Calculations on S2O3Cl4 (space group P-1) with r2SCAN+D4 yield a mass per unit volume of 2.21 g/cm3 and an energy relative to the most stable decomposition products of 76 meV per atom.

With r2SCAN+rVV10, we obtain for lead bismuth oxybromide (PbBiO2Br) (space group Cmcm) a mass per unit volume of 8.62 g/cm3, an energy relative to the most stable decomposition products of -73 meV per atom and a cohesive energy E_c of 3.95 eV atom⁻¹.